Calculations on a (10-10) slab of Ti$_{2}$Ga (P6$_{3}$/mmc) (film thickness 7.8 Å) with vdW-DF-C09 yield a density of states within about 0.2 eV of the Fermi level of 1.568 states/eV per atom.